DFT results

| crystal | space group | case | theory | result |
|---|---|---|---|---|
| CdHg2Zn2Se5 | I-4m2 | +1% biaxial strain in the (001) plane | CAM-B3LYP | average volume per atom 27.0 Å³ per atom |
| K2NiF4-type Ba₂PbO₄ | - | - | DFT (r2SCAN) | static dielectric constant κ 26.6 |
| monoclinic TiSnSe₄ | C2/m | under biaxial strain of +2.4% in the (100) plane, other dimensions fixed | OFR2 | electronic DOS in a window of about ±0.2 eV centered on the Fermi energy 0.364 states/eV per atom |
| tetragonal HgHfPd | P4/nmm | - | rMS-RPBEl | electronic DOS in a window of about ±0.2 eV centered on the Fermi energy 0.506 states/eV per atom |